Calculated properties

Task: estimate the LDA result for CsNa2Bi (space group P-3m1) (remark: doubtful: it includes the strain energy of another functional's geometry).
Answer: formation energy -0.4 eV atom⁻¹

Q: What does LDA give for CuIn2Ni2 (space group P3m1, trigonal) (remark: doubtful: it includes the strain energy of another functional's geometry)?
A: The formation energy is -0.1 eV atom⁻¹.

Task: estimate the HSE06 result for the (010) face of Ca2O4Zr (space group Pbam, orthorhombic) (slab thickness = 19.6 Å).
Answer: valence band maximum below the vacuum level 5.8 eV

Q: What does PBEsol give for the (110) surface of SnPtGe (space group F-43m) (11.0 Å film)?
A: The electron work function is 4.6 eV.